zirconium(IV) silicate (ZrSiO$_{4}$) (No. 141), Bi at the Zr position, each chemical potential set to the energy per atom of the pure element / HSE06 (remark: a hybrid suits this metal reservoir poorly; not checked against measurements) / formation energy (E$_{F}$ = E$_{g}$/2) 8.23 eV / favored charge state for the Fermi level at the gap center -1 e / formation energy at the VBM for charge state +1 7.76 eV / formation energy at the VBM for charge state 0 9.54 eV / formation energy at the VBM for charge state -1 11.46 eV
ordered PbZr$_{0.5}$Ti$_{0.5}$O$_{3}$ (No. 160), Ce at the Pb position, substitutional 3a site bonded to 9 O, mean bond length at the site 2.77 Å, atoms exchanged with the pure elemental phases / rev-vdW-DF2 with HSE06 band edges (remark: not checked against measurements) / formation energy (E$_{F}$ = E$_{g}$/2) -5.26 eV / favored charge state for the Fermi level at the gap center 1 e
1T-HfS2 (P-3m1), interstitial Zn, with the pure elements as reservoirs / rev-vdW-DF2 with HSE06 band edges (remark: a lower state may be missing; not checked against measurements) / formation energy (E$_{F}$ = E$_{g}$/2) -0.59 eV / favored charge state for the Fermi level at the gap center 2 e
zincblende indium monophosphide (No. 216), interstitial Ni atom, each chemical potential set to the energy per atom of the pure element / r2SCAN+rVV10 with HSE06 band edges (remark: a lower state may be missing; not checked against measurements) / formation energy (E$_{F}$ = E$_{g}$/2) 1.39 eV / favored charge state for the Fermi level at the gap center 0.00 e